{"compound": "Ti5SnSb2", "space_group": "I4/mcm", "system": "temperature: 300", "method": "GGA-PBEsol", "remark": "without scattering by electrons; metallic, and in good metals electrons carry most of the heat; the lattice part leaves out scattering by electrons, so may be too high", "phonon thermal conductivity κ_ph in the best heat-conducting direction at 300 K (Boltzmann transport, PBEsol functional) [W/m-K]": 3.51, "average lattice thermal conductivity of the isotopically pure crystal at 300 K (BTE, PBEsol) [W/m-K]": 3.45, "lattice thermal conductivity along the a axis at 300 K from the Boltzmann transport equation with the PBEsol functional [W/m-K]": 3.51, "BTE-calculated LTC parallel to the b axis at 300 K using the PBEsol functional [W/m-K]": 3.51, "PBEsol phonon thermal conductivity in the c direction at 300 K from the Boltzmann transport equation [W/m-K]": 3.16}